First-principles data

[PBEsol+D3(BJ)] As2Cl2Na3Sb [Fmm2, no. 42]: N(E) within ~0.2 eV of E_F = 0.375 states/eV per atom
[GGA-PBEsol] CoMoNbRu [Pmmm, no. 47], (001) biaxial strain, ε = -2.4%: N(E) within ~0.2 eV of E_F = 1.034 states/eV per atom, ⟨v_F⟩ = 4.353 10⁵ m/s, mean in-plane stress σ_∥ (positive = tensile) = -6.987 GPa
[GGA-PBE] Mo2TaW [P2/m, no. 10]: N(E) within ~0.2 eV of E_F = 0.413 states/eV per atom, ⟨v_F⟩ = 7.331 10⁵ m/s
[GGA-PBE] titanium nitride (TiN), +1% strain along [110], no Poisson relaxation: N(E) within ~0.2 eV of E_F = 0.435 states/eV per atom, ⟨v_F⟩ = 6.868 10⁵ m/s, strain-induced change in total energy = 1.346 meV per atom, uniaxial stress (tension positive) = 5.023 GPa
[GGA-PBEsol] copper gallium diselenide (CuGaSe2) [P4/mmm, no. 123], +1.5% uniaxial deformation along [001]: N(E) within ~0.2 eV of E_F = 0.407 states/eV per atom, ⟨v_F⟩ = 7.556 10⁵ m/s, strain-induced change in total energy = 1.540 meV per atom
[GGA-PBEsol] CsP2Ti2 [I4/mmm, no. 139]: N(E) within ~0.2 eV of E_F = 0.633 states/eV per atom
[r²SCAN] ZrVSi2 [Immm]: N(E) within ~0.2 eV of E_F = 0.488 states/eV per atom, ⟨v_F⟩ = 5.260 10⁵ m/s
[GGA-PBE] CGe2Si [P-4m2, no. 115], +1% uniaxial deformation along [100]: N(E) within ~0.2 eV of E_F = 0.053 states/eV per atom, strain-induced change in total energy = 0.878 meV per atom, uniaxial stress (tension positive) = 1.677 GPa
[vdW-DF2] Hg2SSe [P4/mmm, no. 123]: N(E) within ~0.2 eV of E_F = 0.398 states/eV per atom, ⟨v_F⟩ = 5.197 10⁵ m/s
[PW91] VTiCN [P4/mmm], -2% uniaxial strain along [001]: N(E) within ~0.2 eV of E_F = 0.527 states/eV per atom, ⟨v_F⟩ = 4.947 10⁵ m/s
[GGA-PBE] MoN2Nb [P-6m2, no. 187], (0001) biaxial strain, ε = -2%: N(E) within ~0.2 eV of E_F = 0.497 states/eV per atom, ⟨v_F⟩ = 3.672 10⁵ m/s, strain-induced change in total energy = 17.52 meV per atom, mean in-plane stress σ_∥ (positive = tensile) = -13.73 GPa
[LAK] Ge3PbSn4 [Pm, no. 6]: N(E) within ~0.2 eV of E_F = 0.049 states/eV per atom